Computed values

Calculations on NaRuO2 (Pnnm) with DFT (PBEsol) yield a density of states within about 0.4 eV of the Fermi level of 0.588 states/eV per atom.
Calculations on the (11-20) facet of Mg2 Se2 Te3 Zn3 (R3m, no. 160) (8.5 Å thick film) with r²SCAN+D3(BJ)-ATM (remark: doubtful: it includes the strain energy of another functional's geometry) yield a surface energy of 0.42 J/m2.
Calculations on neutral platinum on the iron site in Fe4 Ni5 Pt4 (P-1, no. 2) (26-atom supercell, referenced to the pure elements) with HSE06 hybrid DFT (remark: doubtful: it includes the strain energy of another functional's geometry) yield a formation energy of 0.65 eV.
With HISS, we obtain for HfTaW2Si2 (Fmm2) a density of states within about 0.2 eV of the Fermi level of 0.511 states/eV per atom.
Calculations on Co3 Fe2 Ni2 (Cm, no. 8) with DFT (PBEsol) yield a volume of 10.6 Å³/atom.
Calculations on the (10-10) facet of Al2 As3 Ga3 N3 Sb1 (P31m, no. 157) (10.3 Å thick film) with HSEsol yield a calculated smallest direct gap of 1.152 eV.
Calculations on the (010) surface of InAl3P4 (Cm) (7.9 Å film) with HSE06 hybrid DFT yield a mean distance to the nearest neighbour of 2.350 Å, a distance between the film's outermost nuclei of 6.521 Å and a shortest distance between two atoms of 2.300 Å.
With DFT-LDA, we obtain for vanadium at the tantalum position in M-yttrium tantalate (C2/c, no. 15) (site fraction 1/4) (remark: doubtful: it includes the strain energy of another functional's geometry) a substitution energy of 2.12 eV.
Calculations on C3 Mo2 Ta2 (C2/m, no. 12) with DFT (PBEsol) yield a density of states within about 0.2 eV of the Fermi level of 0.408 states/eV per atom.
Calculations on a neutral Ba vacancy in BaPtZn (P63/mmc) (24-atom cell) with HSE06 hybrid DFT (remark: doubtful) yield a density of states within about 0.4 eV of the Fermi level of 0.256 states/eV per atom.
Calculations on tellurium at the selenium position in Bi2 Ni3 Se2 (I2_13, no. 199) (site fraction 1/8) with r2SCAN meta-GGA yield a substitution energy of 0.65 eV.
With r²SCAN+D3(BJ), we obtain for Ti substituting for V in Ag2VAsO6 (P-1) (1 in 4) a net spin moment of the cell of 1 μB and a largest spin moment on one atom of 0.175 μB.
Calculations on a neutral vacancy on the titanium sublattice in Hf1 P1 Ti1 (P31m, no. 157) (calculated in a cell of 27 atoms) with HSE06 hybrid DFT yield a density of states within about 0.4 eV of the Fermi level of 0.368 states/eV per atom.
With DFT-LDA, we obtain for the (1 1 0) facet of Ag2 Sn1 Te3 (Cmc2_1, no. 36) (13.5 Å thick film) (remark: doubtful: it includes the strain energy of another functional's geometry) a surface energy of 0.35 J/m2.
With MACE-MPA-0 (machine-learned potential), we obtain for Pd2 Sc3 Zn3 (P-62m, no. 189) a bulk modulus of 74 GPa.
With DD-RSH-CAM, we obtain for tellurium at the bromine position (site 1 of 2) in Br3 Cs4 H1 (Cmmm, no. 65) (5.56% Te substitution) (remark: doubtful) a calculated widest gap near the Fermi level of 3.222 eV.
Calculations on Ga substituting for Ni in wolframite-type NiMoO4 (P2/c) (1 in 4) with HSE06 hybrid DFT (remark: not the ground state; doubtful: it includes the strain energy of another functional's geometry) yield a substitution energy of -0.13 eV.
Calculations on In2 Mg1 P2 (P6_3/mmc, no. 194) with HSE06 hybrid DFT (remark: doubtful: it includes the strain energy of another functional's geometry) yield a formation energy of -0.37 eV/atom.
Calculations on the (11-20) facet of Co1 H6 Li1 Na2 (P-3m1, no. 164) (10.0 Å thick film) with MACE-MPA-0 (machine-learned potential) yield a surface energy of 0.45 J/m2.
With HSE12s, we obtain for a nanosheet of Se5 V1 (Cmcm, no. 63) (2L) a calculated band gap of 0.00 eV.
With HSE06 hybrid DFT, we obtain for Ag2ZnSnS3Te (P1) a calculated widest gap near the Fermi level of 0.936 eV and a calculated gap between filled and empty levels of 0.936 eV.
Calculations on the (11-20) facet of Bi1 Lu1 O2 (R-3m, no. 166) (6.8 Å thick film) with vdW-DF-cx yield a density of states within about 0.2 eV of the Fermi level of 0.088 states/eV per atom.
Calculations on gallium at the magnesium position in C2 K2 Mg1 O6 (R-3m, no. 166) (site fraction 1/4) with r²SCAN+D4 yield a net spin moment of the cell of 1 μB and a largest spin moment on one atom of 0.356 μB.
Calculations on bismuth at the tellurium position (next to 3 Ti) in Pt1 Te4 Ti1 (P-3m1, no. 164) (site fraction 1/16) with r²SCAN+D3(BJ) yield a substitution energy of 1.15 eV.
With r²SCAN+SOC, we obtain for the (110) surface of Ti4AlSb (C2/m) (13.6 Å film) a density of states within about 0.2 eV of the Fermi level of 1.046 states/eV per atom.
With MS-B86bl, we obtain for Ga6 Hf1 V6 (Immm, no. 71) a density of states within about 0.4 eV of the Fermi level of 0.824 states/eV per atom.
Calculations on a neutral vacancy on the molybdenum sublattice (13-fold site) in Ge6 Hf5 Mo5 (P321, no. 150) (32-atom supercell, referenced to the pure elements) with PET-MAD-S 1.6 (machine-learned potential) yield a formation energy of 1.33 eV.
Calculations on gallium at the copper position in Cu3 O4 Sr1 (Pm-3n, no. 223) (site fraction 1/12) with HSE06 hybrid DFT yield a substitution energy of -2.36 eV.
Calculations on the (100) surface of NaOsO3 (Pnma) (10.7 Å film) with r2SCAN meta-GGA yield a surface energy of 1.24 J/m2.
With r2SCAN meta-GGA, we obtain for Pd1 Se1 Te1 (P2_1/m, no. 11) a density of states within about 0.4 eV of the Fermi level of 0.434 states/eV per atom.
With r²SCAN+rVV10, we obtain for Cr1 Mn1 Se4 (P2/m, no. 10) a formation energy of -0.70 eV/atom.
With v2-sregTM, we obtain for the (0 1 0) facet of F2 O2 Rb1 (C2/m, no. 12) (4.4 Å thick film) (remark: doubtful: the cells may differ in a second way, such as a distortion that only some of them made, so their differences needn't come from the stated change) a work function of 5.66 eV.